{"formula": "hexagonal CO2 (carbon dioxide)", "sg": "P6222", "xc": "PBEsol", "density [g/cm^3]": 3.020, "average nearest-neighbour interatomic distance [Å]": 1.388, "unit-cell parameter a [Å]": 4.253, "c lattice constant [Å]": 4.635, "⟨dNN⟩ (C site, 4-fold coordination) [Å]": 1.388, "experiment": "CO2 (solid, Pa-3): density 1.54 g/cm³ (194.7 K, initial density of shock-experiment sample)"}
{"formula": "Zr2HfO6", "sg": "P-3m1", "case": "at 10 GPa", "xc": "PBE", "harmonic mean of the directional hole effective masses [m0]": 0.712}